First-principles data

O vacancy near the interface of SiO2 on polar GaN surfaces, 1.2 Å into the amorphous SiO2 from interface 1, the Ga face, (0001), of GaN against SiO2, total charge 0, reaction: the O vacancy + H2 → 2 H on its cations
functional: r²SCAN
remark: one path at one site in one model; more than one step, with one saddle converged; only H's modes are counted, with one too many at the saddle; not checked against measurements
ZPE correction to Ea,fwd with ordinary hydrogen (protium): 0.079 eV
zero-point energy of the transition state minus that of the reactant state, with deuterium: 0.056 eV
ZPE(transition state) − ZPE(final state) for hydrogen: 0.007 eV
ZPE(transition state) − ZPE(final state) for deuterium: 0.005 eV
reaction-energy shift from zero-point motion for ¹H: 0.072 eV
difference in zero-point energy between products and reactants, with deuterium: 0.051 eV

near-interfacial dangling bond on a C atom that replaces a top-layer Si and bonds to three other C atoms in SiO2-covered polar-face 4H-SiC (model 4), 0.9 Å into the 4H-SiC from interface 1, the Si face, (0001), of 4H-SiC against SiO2, total charge -1, reaction: C-H → bare C + H in a nearby bond
functional: r²SCAN
remark: one path at one site in one model; the bonds that change differ from those named; the products have a lower arrangement; only H's modes are counted, with one too many at the saddle; the same calculation in HSE06 missed its lab check
ZPE correction to Ea,fwd with ordinary hydrogen (protium): -0.053 eV
zero-point energy of the transition state minus that of the reactant state, with deuterium: -0.038 eV
ZPE(transition state) − ZPE(final state) for hydrogen: -0.035 eV
ZPE(transition state) − ZPE(final state) for deuterium: -0.025 eV
reaction-energy shift from zero-point motion for ¹H: -0.018 eV
difference in zero-point energy between products and reactants, with deuterium: -0.013 eV

a Ge dangling bond (backed by three Si) near the interface of SiO2 on relaxed Si0.75Ge0.25(001), 0.5 Å into the Si0.75Ge0.25 from interface 2, total charge 0, reaction: Ge• + HF → Ge-F + H
functional: r²SCAN
remark: one path at one site in one model; only H's modes are counted; not checked against measurements
ZPE correction to Ea,fwd with ordinary hydrogen (protium): -0.271 eV
zero-point energy of the transition state minus that of the reactant state, with deuterium: -0.192 eV
ZPE(transition state) − ZPE(final state) for hydrogen: -0.017 eV
ZPE(transition state) − ZPE(final state) for deuterium: -0.012 eV
reaction-energy shift from zero-point motion for ¹H: -0.254 eV
difference in zero-point energy between products and reactants, with deuterium: -0.180 eV

regular Si-N bond near the interface of Si3N4 on the polar faces of Al0.25Ga0.75N, 1.1 Å into the amorphous Si3N4 from interface 2, the N face, (000-1), of Al0.25Ga0.75N against Si3N4, total charge 0, reaction: Si-N + H2 → Si-H + H-N
functional: r²SCAN
remark: one path at one site in one model; the bonds that change differ from those named; only H's modes are counted; not checked against measurements
ZPE correction to Ea,fwd with ordinary hydrogen (protium): 0.054 eV
zero-point energy of the transition state minus that of the reactant state, with deuterium: 0.038 eV
ZPE(transition state) − ZPE(final state) for hydrogen: -0.100 eV
ZPE(transition state) − ZPE(final state) for deuterium: -0.071 eV
reaction-energy shift from zero-point motion for ¹H: 0.154 eV
difference in zero-point energy between products and reactants, with deuterium: 0.109 eV

regular Si-O bond near the interface of HfO2/nitrided SiO2 on Si(001), 1.4 Å into the amorphous SiO2 from interface 2, the first interface of SiO2 with HfO2, total charge 0, reaction: Si-O + H2 → Si-H + H-O
functional: r²SCAN
remark: one path at one site in one model; an end point may not be fully relaxed; the path dips below its start; the reactants have a lower arrangement; only H's modes are counted, with one too many at the saddle; not checked against measurements
ZPE correction to Ea,fwd with ordinary hydrogen (protium): 0.080 eV
zero-point energy of the transition state minus that of the reactant state, with deuterium: 0.056 eV
ZPE(transition state) − ZPE(final state) for hydrogen: -0.099 eV
ZPE(transition state) − ZPE(final state) for deuterium: -0.070 eV
reaction-energy shift from zero-point motion for ¹H: 0.179 eV
difference in zero-point energy between products and reactants, with deuterium: 0.127 eV

Si_2O≡Si dangling bond near the Si(001)/HfO2 interface, 0.4 Å into the Si from interface 1, the upper (001) face of Si against HfO2, total charge 0, reaction: Si-H + H′2 → Si-H′ + HH′
functional: r²SCAN
remark: one path at one site in one model; the products have a lower arrangement; only H's modes are counted; the same calculation in HSE06 missed its lab check
ZPE correction to Ea,fwd with ordinary hydrogen (protium): -0.035 eV
zero-point energy of the transition state minus that of the reactant state, with deuterium: -0.025 eV
ZPE(transition state) − ZPE(final state) for hydrogen: -0.035 eV
ZPE(transition state) − ZPE(final state) for deuterium: -0.025 eV
reaction-energy shift from zero-point motion for ¹H: 0.000 eV
difference in zero-point energy between products and reactants, with deuterium: 0.000 eV

regular Si-Si bond adjacent to the SiO2-on-relaxed-Si0.5Ge0.5(001) interface, 0.7 Å into the Si0.5Ge0.5 from interface 2, total charge +1, reaction: Si-H-Si → Si-Si + H on a nearby anion
functional: r²SCAN
remark: one path at one site in one model; the products have a lower arrangement; only H's modes are counted; not checked against measurements
ZPE correction to Ea,fwd with ordinary hydrogen (protium): -0.078 eV
zero-point energy of the transition state minus that of the reactant state, with deuterium: -0.055 eV
ZPE(transition state) − ZPE(final state) for hydrogen: -0.169 eV
ZPE(transition state) − ZPE(final state) for deuterium: -0.120 eV
reaction-energy shift from zero-point motion for ¹H: 0.092 eV
difference in zero-point energy between products and reactants, with deuterium: 0.065 eV